Computed values

| Formula | Symmetry | Case | Method | Remark | Result | experimental value |
|---|---|---|---|---|---|---|
| Ba2Sr2BiSbTe | P2_12_12_1 | - | r2SCAN+rVV10 | - | mass density 5.57 g/cc; formation energy ΔEcp relative to the most competing phases 10 meV/atom; atomization energy per atom 3.80 eV per atom | - |
| BiPtO4 | P2 | - | r2SCAN+rVV10 | - | average volume per atom 12.9 Å³/atom | - |
| Fe2Co | I4/mmm | double counting: fixed, kelvin: 600 | r2SCAN+DMFT at 600 K with a fixed double counting | - | magnetic-ion PDOS normalized to the total DOS at the poorer DMFT gap edge (0 when the gap is absent or determined by a wide band) 0.00 % | - |
| Mg2Sn3O8 | P63mc | - | DFT-HSE06 | - | calculated direct band gap 3.96 eV | - |
| AcCuO3 | Pm-3m | - | DFT-r2SCAN | - | net magnetic moment μ 0.00 μ_B/atom | - |
| Y3WN5 | Pnma | - | DFT-r2SCAN | - | E_form -1.53 eV per atom | - |
| BaAcGe3 | I-42d | - | DFT-r2SCAN | - | E_form -0.72 eV per atom | - |
| MgZr3O4N2 | P1 | - | DFT-r2SCAN | - | net magnetic moment μ 0.00 μ_B/atom | - |
| (01-12) Ni8Ga7Ge surface | R3 | without spin polarization | DFT-r2SCAN | - | surface energy σ 1.52 J/m^2 | - |
| NaCo2O4 | P2_1/m | - | r2SCAN+U | - | largest atomic magnetic moment 1.00 μB; Js 0.00 T; E(lowest non-FM order) − E(FM) -21.8 meV per magnetic atom | Na0.5CoO2 (alloy, Pmmn): ordered moment = 0.34 μB (for Co, Co1 site (larger moment), low temperature, neutron diffraction) |
| (NO2)Zr2(AsO4)F6 | I4_1md | - | DFT-r2SCAN | - | average volume per atom 22.9 Å³/atom | - |
| Ti2W5Fe6 | R-3m | - | DFT (LDA) | - | average volume per atom 12.7 Å³/atom | - |
| InVO4 | Pbcn | - | DFT-r2SCAN | - | net magnetic moment μ 0.00 μ_B/atom | - |
| NdMnSbO | P4/nmm | - | DFT-HSE06 | 4f levels left out | calculated direct band gap 1.46 eV | - |
| YPdRuO5 | P21/c | - | DFT-r2SCAN | - | largest atomic magnetic moment 1.32 μB; Js 0.00 T; E(lowest non-FM order) − E(FM) -93 meV per magnetic atom | - |
| FeReF7 | C2/c | - | HSE06+D3 | - | largest atomic magnetic moment 3.43 μB; Js 0.00 T; E(lowest non-FM order) − E(FM) -21 meV per magnetic atom | - |
| GaSi3 | P-1 | - | DFT-r2SCAN | - | E_form 0.03 eV per atom | - |
| Hf3WN6 | R-3 | - | DFT-r2SCAN | - | average volume per atom 12.2 Å³/atom | - |
| Nb2V4InSn | Pmmn | - | DFT-r2SCAN | - | net magnetic moment μ 0.00 μ_B/atom | - |
| VCrAl4 | C2 | - | DFT-r2SCAN | - | bulk modulus 100 GPa | - |
| Ti15Mo6Al7 | R-3 | - | DFT-PBEsol | - | bulk modulus 152 GPa | - |
| SnGe2 | Imm2 | - | DFT-r2SCAN | - | E_form 0.04 eV per atom | - |
| silver difluoride (AgF2) | Pna2_1 | bands: r2scan | DFT-r2SCAN | - | W (frontier d-orbital bandwidth) 1.55 eV; maximum hopping amplitude t_max of the frontier d bands 0.219 eV; spread of the on-site energies of the frontier d orbitals 0.00 eV | - |
| Y4O5 | C2/m | - | DFT-r2SCAN | - | E_form -3.52 eV per atom | - |
| Mg3NiSb | P2_1/m | - | r2SCAN+rVV10 | - | average volume per atom 20.4 Å³/atom | - |
| Cu2RhIrRe2S8 | P-1 | - | DFT-HSE06 | - | Young's modulus E 92 GPa; modulus of rigidity (G) 35 GPa; K 76 GPa | - |
| FeInO3 | Pnma | - | DFT-r2SCAN | - | maximal altermagnetic spin-splitting energy 0.17 eV; mean altermagnetic spin-splitting energy ⟨ΔE⟩ 0.024 eV; energy by which the lowest altermagnetic ordering is favored over its best non-AM competitor 25.5 meV per magnetic atom | - |
| Bi2IrO5(O2) | P1 | - | r2SCAN+rVV10 | - | calculated band gap 0.00 eV | - |
| ScPd2Al | P63/mmc | - | DFT-r2SCAN | - | E_form -0.93 eV per atom | - |
| RbTiCdAs2 | I-4m2 | - | DFT-r2SCAN | - | mass density 4.81 g/cc; formation energy ΔEcp relative to the most competing phases 122 meV/atom; atomization energy per atom 3.07 eV per atom; density of states at the Fermi level 0.56 per eV per atom | - |
| OsTe2Cl12 | P-1 | - | r2SCAN+rVV10 | the magnetic order is undecided | largest atomic magnetic moment 1.14 μB; Js 0.00 T; E(lowest non-FM order) − E(FM) 0.0 meV per magnetic atom | - |
| Ti2NbC2 | R-3m | - | DFT-r2SCAN | - | average volume per atom 12.4 Å³/atom | - |